When monoclinic Bi₂Sr₆SbI₃ in #12 is calculated with r²SCAN+rVV10, the volume per atom is 39.9 Å3/atom.

When orthorhombic ZnLi₄N₃H₃ in #44 is calculated with r²SCAN, the energy above the convex hull is 1 meV per atom, the cohesive energy (E_coh) is 3.18 eV atom⁻¹ and the mass density is 2.60 g/cm^3.

When Y2AgGa8 in P4/mmm is calculated with r²SCAN, the 4p orbital population per Ga atom (occupied states) is 1.9 and the normalized first moment of the occupied Ga 4p projected density of states about E_F is -3.47 eV.

We ran r²SCAN+rVV10 on monoclinic SiTeI in #12 and found that its avg. Bader charge (Si) is 0.97 e, its avg. Bader charge (Te) is -0.46 e and its avg. Bader charge (I) is -0.50 e.